Simulation summary

[PET-OMAD-S (machine-learned potential)] delafossite LaCuO2, (0001) plane strained biaxially by -2.4%: lowest optical phonon frequency at Γ (imaginary shown as negative) = 119.5 1/cm
[rev-vdW-DF2] Sc2HfZn (P4/mmm): DOS near EF (about ±0.2 eV) = 1.061 states/eV per atom, mean Fermi speed = 2.123 10⁵ m/s
[PBEsol] Al7PAs5Sb (R3m): direction-averaged hole mass mh (harmonic mean) = 0.287 mₑ, GH = 38.25 GPa, E_Hill = 97.14 GPa, elastic modulus C11 = 128.3 GPa, elastic modulus C12 = 44.50 GPa
[HSE06+D3(BJ)] In3GaSe2S2 (Cm) (remark: without LO-TO splitting): highest phonon wavenumber at q = 0 (without LO–TO splitting) = 304 1/cm
[LDA] Cd2MgSeTe2 (Imm2) (remark: without LO-TO splitting): highest phonon wavenumber at q = 0 (without LO–TO splitting) = 270 1/cm
[PBEsol+DMFT] Sc3CoIn2 (P4/mmm), -1.2% biaxial strain in the (110) plane: largest long-lived d-shell local moment in the paramagnetic state = 0.513 μ_B, max. instantaneous d moment = 1.488 μ_B, quasiparticle mass enhancement = 1.323
[PBEsol] IrCoGeSi (Pmn21): ΔEf = -0.47 eV/atom
[LDA] AuPbSb (F-43m): DOS near EF (about ±0.2 eV) = 0.311 states/eV per atom, mean Fermi speed = 7.375 10⁵ m/s, GH = 13.86 GPa, E_Hill = 39.18 GPa, elastic modulus C11 = 113.0 GPa, elastic modulus C12 = 55.89 GPa
[r2SCAN+SOC] Cu2HgGeS2Te2 (Fmm2): ΔEf = -0.23 eV/atom
[PET-MAD-S 1.6 (machine-learned potential)] Ta2NbSi (Ama2): K0 = 160 GPa
[SCAN+rVV10] Li2ZrO3 (Cmmm): ΔEf = -3.08 eV/atom [measured: Li2ZrO3 (C2/c): formation enthalpy = -1762.3 kJ/mol (298 K)]
[r2SCAN] SrIrSn (P4/nmm): product of resistivity and electron mean free path along the c direction = 27.44 10⁻¹⁶ Ω m²
[r2SCAN] Co2As2O7 (C2/m), external pressure of 15 GPa: calculated band gap = 1.11 eV
[AM05] Sr2CaNi3Si6 (C2/m) (remark: doubtful: it includes the strain energy of another functional's geometry): ΔEf = -0.60 eV/atom
[SCAN] KVBrCl5 (Imm2) (remark: doubtful: it includes the strain energy of another functional's geometry): mixing enthalpy with respect to F-43m KVCl6 and F-43m KVBr6 = 0.554 meV per atom
[PET-OMat-S (machine-learned potential)] Pt2AgGa (I4/mmm): lowest optical phonon frequency at Γ (imaginary shown as negative) = 85.00 1/cm
[PBEsol] NaLi3TiS4 (P-43m): volume per atom = 22.5 Å³ per atom
[HSE03] Zn7S5Te2 (R3m): calculated band gap = 1.01 eV
[PET-OMat-S (machine-learned potential)] Mn3FeAu2C2 (Pm): GH = 62.01 GPa, E_Hill = 165.3 GPa, maximum phonon frequency at Γ (simulation cell) = 642.9 1/cm, mixing enthalpy with respect to R-3m Mn2AuC and R-3m Fe2AuC = -3.541 meV per atom, Poisson's ratio (Voigt–Reuss–Hill average) = 0.333, longitudinal sound velocity vl (polycrystalline) = 4.712 km/s
[PBEsol] CaPtGe (Imm2): lowest optical phonon frequency at Γ (imaginary shown as negative) = 77.42 1/cm
[PBEsol] TiMo2TaSi4 (Pmm2): ΘD (elastic) = 472.7 K
[PET-OMAD-S (machine-learned potential)] Ta4NbW (C2/m), -1.6% biaxial strain in the (010) plane: volume per atom = 17.1 Å³ per atom
[PET-OMat-S+D3(BJ) (machine-learned potential)] AsOF (P21) (remark: without LO-TO splitting): highest phonon wavenumber at q = 0 (without LO–TO splitting) = 757 1/cm
[RPA@r2SCAN] half-Heusler ZrCoBi: ΔEf = -0.49 eV/atom